formula & space group & theory & ⟨V_Bader⟩(Na) [Å³] & ⟨V_Bader⟩(Np) [Å³] & ⟨V_Bader⟩(O) [Å³] \\
\hline
Na₆NpO₆ & R3̄, no. 148 & r²SCAN+U & 8.8 & 14.2 & 18.1 \\